monoclinic Ge<sub>7</sub>Si<sub>3</sub> (Cm), neutral vacant Ge site (site 1 of 7), 30-atom cell, Ge-rich
functional: PET-OMat-S (machine-learned potential)
defect formation energy: 2.33 eV

In5GaPAs5 (P3m1), neutral As vacancy (site 3 of 5), 36-atom cell, from the pure elements
functional: LDA
remark: doubtful: it includes the strain energy of another functional's geometry
defect formation energy: 2.61 eV

willemite-II Si<sub>3</sub>N<sub>4</sub>, neutral interstitial Li atom, 28-atom cell, from the pure elements
functional: r²SCAN
defect formation energy: 4.70 eV

rhombohedral Sb (R-3m), neutral Sb vacancy, 32-atom cell, from the pure elements
functional: SevenNet-l3i5 (machine-learned potential)
defect formation energy: 0.91 eV
observed: Sb (rhombohedral, R-3m): vacancy formation energy 1.4 eV

tetragonal WMoO<sub>6</sub> (P4mm), neutral antisite Mo on the W sublattice, 32-atom cell, from the pure elements
functional: PW91
defect formation energy: 0.96 eV

monoclinic Y<sub>2</sub>GeSiO<sub>7</sub> (Cm), neutral vacant Si site, 55-atom cell, from the pure elements
functional: AM05
remark: doubtful: it includes the strain energy of another functional's geometry
defect formation energy: 15.44 eV

Cd5HgS6 (Cm), neutral S vacancy (site 3 of 6), 24-atom cell, from the pure elements
functional: LDA
remark: doubtful: it includes the strain energy of another functional's geometry
defect formation energy: 3.16 eV

tetragonal HfZrTi<sub>2</sub>N<sub>4</sub> (I-4m2), neutral N self-interstitial, 32-atom cell, from the pure elements
functional: PBE
remark: doubtful: it includes the strain energy of another functional's geometry
defect formation energy: 3.09 eV

hexagonal MoRuN<sub>2</sub> (P6<sub>3</sub>/mmc), neutral vacant Ru site, 32-atom cell, from the pure elements
functional: LDA
remark: doubtful: it includes the strain energy of another functional's geometry
defect formation energy: -1.79 eV

orthorhombic Ba<sub>3</sub>Al<sub>2</sub>Si<sub>2</sub> (Immm), neutral vacant Al site, 35-atom cell, from the pure elements
functional: PBE
remark: doubtful: it includes the strain energy of another functional's geometry
defect formation energy: 1.40 eV

orthorhombic NbMo (Cmmm), neutral vacant Mo site, under -1.5% of biaxial strain in the (100) plane, 32-atom cell, Nb-rich
functional: PBE
remark: doubtful: it includes the strain energy of another functional's geometry
defect formation energy: 3.20 eV

Ba2CuO2Te (P4/mmm), neutral Ba vacancy, 24-atom cell, from the pure elements
functional: MACE-MPA-0 (machine-learned potential)
defect formation energy: 5.13 eV

hexagonal W<sub>3</sub>MoS<sub>8</sub> (P-6m2), neutral vacant S site (site 2 of 4), 48-atom cell, from the pure elements
functional: r2SCAN+D3(BJ)
defect formation energy: 3.57 eV

monoclinic Ga<sub>3</sub>As<sub>2</sub>Sb (Cm), neutral vacant Ga site (site 1 of 6), 36-atom cell, from the pure elements
functional: PBEsol
remark: doubtful
defect formation energy: 2.72 eV

parascandolaite (KMgF<sub>3</sub>), neutral vacant K site, 35-atom cell, from the pure elements
functional: PBE
remark: doubtful: it includes the strain energy of another functional's geometry
defect formation energy: 6.30 eV

rhombohedral Mg<sub>2</sub>CdZn<sub>2</sub>O<sub>5</sub> (R3m), neutral Zn self-interstitial, 30-atom cell, from the pure elements
functional: PBE
defect formation energy: 2.62 eV

β-Ga2Se3 (Cc), neutral Ga interstitial, 30-atom cell, Se-rich
functional: LDA
remark: doubtful: it includes the strain energy of another functional's geometry
defect formation energy: 2.86 eV

monoclinic Ta<sub>2</sub>Nb<sub>4</sub>AsP<sub>5</sub> (Cm), neutral antisite As on the P sublattice (site 2 of 5), 36-atom cell, from the pure elements
functional: optB86b-vdW
remark: doubtful: it includes the strain energy of another functional's geometry
defect formation energy: 0.84 eV

trigonal YScGaN<sub>3</sub> (P3m1), neutral N self-interstitial, 24-atom cell, from the pure elements
functional: PBE
defect formation energy: 3.00 eV

Ga4AlPAs4 (Cm), neutral P-on-As antisite (site 4 of 4), 30-atom cell, from the pure elements
functional: revPBE+D3(BJ)
remark: doubtful: it includes the strain energy of another functional's geometry
defect formation energy: -0.17 eV

rhombohedral PtZnGa<sub>2</sub>Al<sub>2</sub> (R3m), neutral antisite Pt on the Zn sublattice, 24-atom cell, from the pure elements
functional: MACE-MPA-0 (machine-learned potential)
defect formation energy: -2.36 eV

cubic LiPdGa<sub>2</sub> (Fm-3m), neutral antisite Pd on the Ga sublattice, 32-atom cell, from the pure elements
functional: SevenNet-l3i5 (machine-learned potential)
defect formation energy: -0.55 eV

cubic LiMgPtSn (F-43m), neutral vacant Pt site, 32-atom cell, from the pure elements
functional: RPBE
remark: doubtful: it includes the strain energy of another functional's geometry
defect formation energy: 2.34 eV

hexagonal NbWS<sub>2</sub>Se<sub>2</sub> (P-6m2), neutral vacant W site, 24-atom cell, from the pure elements
functional: PET-OMat-S (machine-learned potential)
remark: doubtful: it includes the strain energy of another functional's geometry
defect formation energy: 4.46 eV